DFT results

GAM gives the (010) surface of Fe3B4 (Immm) (4.4 Å film) a total magnetic moment per atom of 0.77 μB/atom. r2SCAN meta-GGA gives Sr4TiRuO8 (Cmmm) a total magnetic moment per atom of 0.14 μB/atom. r2SCAN meta-GGA gives a two-dimensional crystal of MoVPt2Se8 (P2, #3) (1 layer thick) (remark: doubtful) a total magnetic moment per atom of 0.08 μB/atom. HSEsol predicts that samarium niobate (C2/c, #15) has a total magnetic moment per atom of 0.83 μB/atom. r2SCAN meta-GGA predicts that a (101)-oriented Co4PdAl5 surface (P4/mmm, #123) (8.3 Å thick) has a total magnetic moment per atom of 0.34 μB/atom. HISS gives a (11-20)-oriented CsInVCl6 surface (P312, #149) (9.8 Å thick) (remark: not the ground state; doubtful: the result may owe much to the strain of another method's geometry) a total magnetic moment per atom of 0.33 μB/atom. EV93 predicts that a (110)-oriented WIr3Co2 surface (C2/m, #12) (10.1 Å thick) has a total magnetic moment per atom of 0.59 μB/atom. HISS predicts that FePd4CoPt3 (Cm) has a total magnetic moment per atom of 0.96 μB/atom. HSE06 hybrid DFT gives a (100) film of BaYb2NiO5 (about 7 Å thick, with Pt for the outermost Ni) (remark: 4f moments left out) a total magnetic moment per atom of 0.11 μB/atom. SCAN+rVV10 predicts that Li3CeAs2 (P-3m1, #164) has a total magnetic moment per atom of 0.17 μB/atom. GGA-PBEsol predicts that a (100)-oriented ThCr2Si2-type TbFe2Ge2 surface (5.9 Å thick) has a total magnetic moment per atom of 1.88 μB/atom. TM gives CrPd2Au6 (C2/m) (remark: not the ground state) a total magnetic moment per atom of 0.44 μB/atom.